According to r2SCAN-D4//ωB97X-D3(BJ), the gas-phase dissociative electron attachment e⁻ + P(OEt)3 → P(OEt)2 + OEt⁻ (remark: not checked against measurements) has a thermodynamic threshold energy at 0 K of 2.14 eV.

At the B2GP-PLYP-D3(BJ)//ωB97X-D3(BJ) level, the gas-phase dissociative electron attachment e⁻ + SiH2Et2 → SiHEt2⁻ + H (remark: not checked against measurements) shows a thermodynamic threshold energy at 0 K of 2.94 eV.